LDA predicts that hexagonal Mg2Ni (+2.4% biaxial strain in the (11-20) plane, other dimensions held) has an electronic density of states near the Fermi level (within about 0.4 eV) of 0.533 states/eV per atom.

r2SCAN predicts that Pd2 S1 Se1 Te2 (P3m1, #156) (P3m1 order with 50% unlike pairs) has an electronic density of states near the Fermi level (within about 0.4 eV) of 0.389 states/eV per atom.

PBEsol predicts that polydymite (Ni3S4) has an electronic density of states near the Fermi level (within about 0.4 eV) of 0.577 states/eV per atom.

PW91 predicts that Mo9PtTiCu (P4mm) has an electronic density of states near the Fermi level (within about 0.4 eV) of 0.828 states/eV per atom.

r2SCAN gives Ge4 Ni7 Pd1 Si4 (Pm, #6) an electronic density of states near the Fermi level (within about 0.4 eV) of 0.287 states/eV per atom.

optB88-vdW gives S2 Te2 W1 Zr1 (Pm, #6) (+0.8% uniaxial strain along [010]) an electronic density of states near the Fermi level (within about 0.4 eV) of 0.321 states/eV per atom.

PBEsol gives ScGdCuO4 (Cmcm) an electronic density of states near the Fermi level (within about 0.4 eV) of 0.108 states/eV per atom, a spin polarisation of the electronic states near the Fermi level of 4.01 % and a maximum local spin moment of 6.781 μB.

PBE predicts that Eu1 Sr1 (Cmmm, #65) has an electronic density of states near the Fermi level (within about 0.4 eV) of 2.132 states/eV per atom and a maximum local spin moment of 6.929 μB.